Relaxed structures from a DFT study of interstitial O near the interface of amorphous Al2O3 on β-Ga2O3(-201)

They can include metastable forms and reference structures, such as a clean host or a free molecule. Learned potentials proposed many of the starting structures, and made any amorphous part.

A periodic cell (Al96Ga120O325, charge -2), relaxed in HSE06:
541
Lattice="10.9108 10.5813 0 -10.2616 10.5813 0 0 0 25.3893" pbc="T T T"
Al 0.444 9.964 0.013
Al 0.777 20.532 0.026
Ga -4.632 8.704 0.09
Ga 5.949 8.708 0.126
Ga 3.655 6.679 0.214
Ga 3.984 17.259 0.2
Ga -0.4 12.851 0.347
Ga -0.728 2.268 0.352
Ga 1.667 4.253 0.448
Ga -2.449 10.745 0.394
Ga 8.144 10.743 0.429
Ga 2 14.835 0.44
O 3.354 4.874 0.827
O -5.154 6.958 0.755
O 5.432 6.954 0.774
O 3.685 15.455 0.821
O -2.995 9.096 1.01
O 7.588 9.098 1.041
O 0.971 2.682 1.087
O 0.376 5.531 1.071
O -5.827 9.97 1.096
O 4.749 9.97 1.123
O 1.299 13.268 1.076
O 0.713 16.118 1.065
O -2.21 6.146 1.164
O -0.683 11.061 1.162
O 9.906 11.059 1.185
O -6.387 12.505 1.238
O 4.194 12.507 1.249
O -4.064 14.611 1.157
O 6.521 14.611 1.166
O -1.878 16.734 1.168
O 2.597 7.705 1.3
O -0.112 8.507 1.312
O -8.748 10.437 1.321
O 1.833 10.441 1.319
O -3.624 12.028 1.257
O 6.96 12.027 1.281
O 2.929 18.285 1.289
O 0.218 19.083 1.317
O -1.78 3.392 1.428
O -1.449 13.978 1.423
Ga -4.148 5.904 1.997
Ga -3.825 16.481 2.011
Ga -5.936 14.354 2.08
Ga 4.65 14.358 2.083
Ga -1.912 8.045 2.169
Ga -7.374 9.289 2.154
Ga 3.202 9.288 2.17
Ga -8.197 12.192 2.231
Ga 2.385 12.196 2.232
Ga 1.356 17.781 2.247
Ga -1.584 18.618 2.181
Ga 1.024 7.2 2.252
Ga -5.198 11.385 2.408
Ga 5.383 11.383 2.423
Ga -1.216 4.957 2.475
Ga -3.001 13.49 2.472
Ga 7.583 13.491 2.487
Ga -0.893 15.538 2.476
Ga 0.244 10.119 2.619
Ga 0.573 20.697 2.628
O 4.925 5.321 3.115
O -3.483 7.377 3.126
O 7.103 7.371 3.143
O 5.253 15.909 3.108
O 2.752 3.22 3.155
O 3.073 13.808 3.155
O -0.7 6.723 3.261
O -6.951 10.974 3.294
O 3.627 10.978 3.306
O -4.763 13.113 3.334
O 5.818 13.116 3.344
O -0.375 17.302 3.264
O -2.923 4.642 3.367
O 2.066 6.034 3.431
O -6.304 8.194 3.41
O 4.279 8.189 3.423
O 1.471 8.843 3.414
O -1.346 9.465 3.434
O 9.244 9.457 3.447
O -2.603 15.224 3.363
O 2.392 16.619 3.428
O 1.799 19.419 3.411
O 0.615 1.085 3.481
O -4.138 10.262 3.503
O 6.443 10.26 3.52
O 0.931 11.673 3.472
O -0.069 3.935 3.57
O -1.946 12.354 3.596
O 8.641 12.351 3.605
O 0.253 14.519 3.569
Ga 3.776 6.498 3.963
Ga -4.605 8.543 4.007
Ga 5.977 8.538 4.019
Ga 4.103 17.086 3.953
Ga -0.586 2.272 4.147
Ga 1.653 4.362 4.073
Ga 1.974 14.949 4.072
Ga -2.478 10.692 4.155
Ga 8.109 10.687 4.157
Ga -0.265 12.857 4.15
Ga -0.819 6.867 5.138
Ga -0.501 17.45 5.138
Ga -3.015 4.754 5.216
Ga -7.058 11.089 5.156
Ga 3.521 11.089 5.166
Ga -4.875 13.217 5.199
Ga 5.708 13.217 5.205
Ga -2.695 15.337 5.216
Ga 1.386 8.942 5.258
Ga 1.711 19.523 5.253
O -1.308 5.191 5.724
O 0.867 7.259 5.734
O -7.509 9.415 5.735
O 3.077 9.414 5.747
O -5.356 11.525 5.706
O 5.224 11.526 5.717
O -3.177 13.648 5.745
O -0.988 15.773 5.723
O 1.184 17.844 5.734
O 7.407 13.649 5.751
O 1.51 4.469 5.937
O 3.679 6.585 5.869
O -1.965 8.041 5.947
O -4.713 8.691 5.888
O 5.87 8.688 5.902
O 1.829 15.057 5.936
O 4.003 17.172 5.859
O -0.704 2.376 5.997
O -4.163 5.944 5.955
O 0.214 10.153 5.988
O -2.568 10.828 5.995
O 8.017 10.825 5.996
O -8.185 12.278 5.975
O 2.392 12.28 5.978
O -0.382 12.962 5.998
O -6.024 14.405 5.955
O 4.558 14.407 5.956
O -3.843 16.523 5.962
O -1.646 18.617 5.958
O 0.538 20.73 5.989
Ga -6.478 8.336 6.937
Ga 5.186 15.952 6.949
Ga 0.512 1.119 6.988
Ga 2.695 3.235 6.987
Ga -0.284 4.126 6.992
Ga 4.865 5.361 6.965
Ga 1.913 6.214 6.968
Ga -3.52 7.478 6.958
Ga 7.061 7.468 6.974
Ga 4.108 8.33 6.95
Ga -1.345 9.574 6.993
Ga 9.238 9.572 6.991
Ga -4.322 10.473 6.979
Ga 6.261 10.466 6.976
Ga 0.829 11.704 6.996
Ga -2.152 12.598 7.025
Ga 8.439 12.593 7.018
Ga 3.007 13.821 6.983
Ga 0.031 14.711 6.997
Ga 2.23 16.8 6.961
O 2.533 7.768 7.945
O 2.853 18.353 7.937
O 0.928 2.882 7.996
O -1.848 3.56 8.003
O 3.117 5.004 8.002
O 0.357 5.644 7.992
O -5.3 7.111 7.972
O 5.285 7.102 7.99
O -3.119 9.213 7.982
O 7.465 9.216 7.987
O -5.871 9.88 7.953
O 4.718 9.878 7.969
O -0.941 11.349 8.006
O 9.644 11.344 8.003
O -3.717 12.02 7.994
O 6.872 12.015 7.993
O 1.247 13.473 8.002
O -1.527 14.146 8.005
O 3.437 15.595 7.99
O 0.677 16.233 7.996
O -2.481 6.404 8.205
O -0.291 8.491 8.197
O -8.709 10.619 8.203
O 1.876 10.622 8.211
O -6.518 12.748 8.209
O 4.058 12.752 8.204
O -4.35 14.873 8.22
O 6.233 14.883 8.207
O -2.163 16.975 8.216
O 0.017 19.08 8.216
Ga -2.997 4.748 8.802
Ga -0.791 6.828 8.8
Ga 1.393 8.939 8.781
Ga -7.015 11.067 8.759
Ga 3.569 11.071 8.759
Ga -4.847 13.208 8.826
Ga 5.735 13.213 8.788
Ga -2.674 15.318 8.834
Ga -0.478 17.411 8.805
Ga 1.712 19.524 8.774
Ga -5.383 7.223 9.848
Ga 0.814 3.002 9.864
Ga 3.014 5.103 9.89
Ga 5.205 7.186 9.874
Ga -3.208 9.335 9.858
Ga 7.361 9.34 9.856
Ga -1.057 11.469 9.877
Ga 9.532 11.464 9.867
Ga 1.121 13.602 9.872
Ga 3.321 15.707 9.867
O 0.325 1.312 10.385
O 2.517 3.416 10.398
O 4.706 5.52 10.447
O -3.687 7.647 10.401
O 6.898 7.656 10.392
O -1.492 9.751 10.353
O 9.056 9.776 10.4
O 0.653 11.904 10.392
O 2.835 14.018 10.391
O 5.022 16.134 10.416
O -6.56 8.4 10.604
O 1.298 9.043 10.631
O -4.382 10.546 10.571
O 6.197 10.542 10.61
O -7.139 11.166 10.607
O 3.467 11.17 10.615
O -2.213 12.683 10.622
O 8.376 12.667 10.629
O 5.631 13.326 10.644
O 1.592 19.628 10.627
O -0.324 4.196 10.658
O -3.079 4.863 10.663
O 1.858 6.288 10.68
O -0.875 6.942 10.657
O 4.034 8.355 10.661
O -4.956 13.323 10.682
O -0.03 14.791 10.655
O -2.756 15.447 10.688
O 2.17 16.887 10.676
O -0.574 17.538 10.668
Ga -5.916 9.95 11.597
Ga 4.657 9.936 11.622
Ga -8.893 10.82 11.621
Ga 1.705 10.817 11.617
Ga 6.817 12.085 11.646
Ga -1.897 3.63 11.665
Ga 0.309 5.717 11.723
Ga -2.655 6.591 11.709
Ga 2.483 7.794 11.709
Ga -0.468 8.702 11.652
Ga -3.756 12.081 11.669
Ga -6.719 12.96 11.689
Ga 3.874 12.968 11.661
Ga -1.603 14.214 11.699
Ga 6.04 15.086 11.706
Ga 0.593 16.315 11.711
Ga -2.351 17.186 11.708
Ga 2.803 18.421 11.664
Ga -0.165 19.286 11.672
Ga -4.562 15.072 11.816
O -2.02 8.128 12.636
O 0.159 10.252 12.603
O -2.621 10.897 12.648
O -8.28 12.352 12.613
O 2.324 12.363 12.61
O -3.939 16.686 12.624
O 0.45 20.842 12.61
O -4.239 6.041 12.677
O -7.706 9.56 12.651
O 2.912 9.565 12.663
O -5.532 11.672 12.66
O 5.068 11.74 12.703
O 7.253 13.855 12.717
O -6.165 14.497 12.703
O 4.464 14.522 12.651
O -1.731 18.742 12.651
O -0.854 2.533 12.81
O -1.425 5.377 12.776
O 0.728 7.505 12.775
O -4.864 8.866 12.793
O 5.687 8.881 12.834
O 7.855 10.996 12.823
O -0.528 13.125 12.826
O -3.326 13.844 12.788
O -1.136 15.961 12.804
O 1.012 18.085 12.794
O 1.352 4.647 12.921
O 1.648 15.229 12.855
O 3.821 17.398 12.945
O 3.452 6.743 13.051
Ga -1.018 11.441 13.333
Ga 9.549 11.449 13.348
Ga 0.83 2.965 13.387
Ga -3.182 9.315 13.383
Ga 7.365 9.326 13.418
Ga 1.162 13.549 13.382
Ga -5.387 7.239 13.47
Ga 5.158 7.231 13.477
Ga 3.309 15.711 13.466
Ga 2.993 5.055 13.696
Al -7.779 9.658 14.422
Al 2.844 9.712 14.428
Al -5.495 11.643 14.471
Al 5.011 11.798 14.509
Al 7.211 13.955 14.523
Al -1.403 5.444 14.623
Al 0.616 7.623 14.592
Al -1.128 16.015 14.64
Al 0.875 18.192 14.616
O -3.776 11.979 14.655
Al -3.41 13.846 14.703
O -6.11 10.033 14.895
O 4.485 10.164 14.938
O -4.636 15.36 14.888
O -2.039 3.815 14.999
O 6.637 12.328 14.973
O 0.24 5.967 15.096
O 2.22 8.221 15.15
O -8.925 10.774 15.128
O 1.681 10.799 15.127
O 0.515 16.524 15.127
O 0.761 2.811 15.203
O -3.277 9.377 15.217
O -1.117 11.516 15.159
O 9.414 11.53 15.177
O 1.104 13.454 15.199
O -1.685 14.384 15.158
O 6.026 15.108 15.241
O 2.485 18.769 15.165
O -2.527 6.632 15.313
O -5.224 7.318 15.308
O 5.352 7.449 15.303
O 7.282 9.495 15.254
O -6.616 12.793 15.269
O 3.225 15.61 15.267
O -2.234 17.249 15.317
O -0.541 8.726 15.357
O 3.887 12.894 15.365
O -0.268 19.323 15.414
O 2.858 4.813 15.536
Al -8.293 12.249 15.893
Al -3.856 16.68 15.852
Al -4.089 6.067 15.983
Al -2.913 11.149 16.038
Al 2.217 12.264 15.992
Al -5.789 14.337 16.02
Al -5.008 8.995 16.146
Al 7.645 11.256 16.108
Al 4.427 14.483 16.129
Al -0.96 2.695 16.187
Al 5.585 9.079 16.166
Al -0.073 10.312 16.17
Al 10.495 10.347 16.199
Al -0.539 13.249 16.234
O -4.135 13.557 16.321
Al -2.087 8.274 16.398
Al 8.456 8.299 16.436
Al 1.723 15.736 16.457
Al 1.265 5.182 16.556
O -0.331 4.234 17
Al 2.37 8.333 16.951
O -4.597 10.665 16.985
O 8.286 12.805 17.049
Al 2.661 18.897 16.975
O 0.063 1.356 17.136
O 5.998 10.727 17.068
O 0.518 11.925 17.085
O -6.635 9.048 17.246
O -1.809 10.098 17.156
O 8.722 10.186 17.238
O 0.313 14.714 17.177
O 1.486 6.862 17.339
O -3.842 8.033 17.304
O 3.974 9.075 17.265
O -2.048 12.604 17.258
O -3.55 5.232 17.433
O 6.749 8.112 17.352
O 3.04 14.806 17.447
O -3.443 15.871 17.352
O 1.816 17.373 17.352
O 1.069 9.463 17.455
O -7.639 11.636 17.486
O 2.975 11.625 17.545
O 1.377 20.053 17.452
O -1.251 7.224 17.682
O 5.467 14.126 17.696
O -5.81 14.523 17.715
O -0.982 17.763 17.709
Al -3.279 13.944 17.825
Al -6.14 10.736 17.866
Al 4.454 10.74 17.92
Al 7.411 14.006 18.117
O 1.73 4.391 18.206
Al -9.162 11.045 18.253
Al 1.451 11.009 18.267
Al -2.154 16.54 18.314
Al -2.224 5.894 18.408
Al 0.313 7.514 18.686
Al -2.444 11.301 18.7
Al 4.187 14.733 18.742
Al 0.622 17.993 18.679
Al -0.099 4.141 18.781
Al 8.094 11.115 18.807
O -1.803 14.864 18.835
Al 3.33 4.317 18.871
Al -0.06 14.724 18.882
O -1.976 4.206 18.98
O -3.77 12.633 19.044
Al -3.907 8.298 19.068
Al 6.584 8.279 19.119
O 6.974 12.519 19.189
O -0.032 5.873 19.566
O -3.047 9.731 19.606
O -5.928 11.075 19.614
O 0.441 16.341 19.556
O 2.449 18.521 19.615
O -3.057 6.828 19.692
O 2.059 7.997 19.655
O -5.622 8.375 19.705
O 7.513 9.631 19.71
O 4.706 11.064 19.671
O 4.518 16.184 19.678
O -2.834 17.385 19.711
O 3.97 5.645 19.837
O 4.888 8.376 19.757
O 0.377 2.847 19.925
O -0.315 8.695 19.899
O -9.131 10.785 19.928
O 1.463 10.833 19.945
O 9.411 11.238 19.917
O -1.175 11.366 19.892
O 0.759 13.514 19.872
O 0.039 19.166 19.912
O 3.814 13.561 20.014
Al -6.952 7.226 20.108
O -6.869 13.583 20.096
Al 3.528 7.278 20.237
Al -5.127 12.79 20.221
Al 5.559 12.686 20.28
Al 1.184 9.195 20.833
Al -1.582 9.701 20.797
Al -6.162 9.768 20.752
Al 4.409 9.772 20.812
Al 2.252 13.687 20.806
Al 1.558 19.725 20.803
Al -0.121 1.292 20.883
Al 1.841 3.061 20.876
Al 9.043 9.602 20.85
Al 0.228 11.93 20.879
O 6.13 14.334 20.992
O -4.503 14.379 21.011
Al 0.253 5.85 21.296
Al 5.348 15.919 21.347
Al 0.626 16.417 21.298
Al 4.953 5.358 21.38
Al -2.607 6.537 21.372
Al -2.32 17.083 21.378
O 1.571 4.673 21.702
O -7.669 9.465 21.736
O 1.975 15.267 21.673
O -6.502 6.905 21.801
O 2.894 9.484 21.765
O -1.057 15.835 21.823
O -1.394 5.274 21.881
O 4.054 6.956 21.907
O -1.966 8.087 21.89
O -0.01 10.31 21.9
O -4.891 12.114 21.926
O -1.635 18.61 21.902
O 0.319 20.824 21.914
O 1.509 1.808 21.998
O 0.864 7.34 22
O 5.734 12.089 21.984
O 1.884 12.453 21.952
O 1.216 17.906 22
O -4.187 6.288 22.054
O 6.367 6.291 22.081
O -5.061 9.375 22.071
O 5.507 9.373 22.122
O -0.786 12.837 22.248
O -1.147 2.21 22.264
O -2.468 10.597 22.307
O 8.129 10.511 22.364
Al -4.131 10.721 22.716
Al -4.697 13.762 22.748
O 4.243 4.465 22.818
Al -5.11 7.695 22.795
Al 5.469 7.694 22.849
Al 6.474 10.685 22.772
Al 5.915 13.75 22.771
O 4.604 15.032 22.779
Al -1.724 3.756 22.901
Al -1.404 14.353 22.902
Al 2.589 4.786 23.174
Al 9.581 11.227 23.213
Al -1.016 11.261 23.191
Al 2.956 15.371 23.164
O -3.417 3.719 23.513
Al -7.49 9.439 23.524
O -3.1 14.309 23.496
Al -1.977 8.333 23.633
Al 3.093 9.44 23.555
Al -1.652 18.919 23.639
Al 1.71 1.733 23.703
Al 0.952 7.396 23.723
Al 2.04 12.334 23.668
Al 1.29 17.979 23.721
O -3.681 7.999 23.969
O 6.909 8.008 23.996
O -7.226 11.132 24.109
O 3.356 11.145 24.108
O 2.363 14.021 24.149
O 2.022 3.428 24.162
O 2.161 6.161 24.231
O -0.748 7.076 24.24
O -6.323 8.199 24.174
O 4.26 8.216 24.234
O 2.515 16.745 24.215
O -0.41 17.658 24.235
O 1.511 8.976 24.255
O 1.849 19.556 24.254
O 0.215 1.039 24.381
O -0.867 4.164 24.422
O 9.411 9.741 24.417
O -1.188 9.759 24.383
O 0.546 11.637 24.356
O -5.014 13.017 24.396
O 5.572 13.024 24.418
O -0.544 14.769 24.411
O -4.401 10.532 24.482
O 6.177 10.531 24.524
O -2.018 12.283 24.682
O 8.559 12.265 24.704
Al -5.784 11.57 25.137
Al -3.466 13.478 25.13
Al 4.793 11.579 25.151
Al 7.127 13.471 25.152
Al -1.021 5.685 25.289
Al -0.688 16.278 25.293
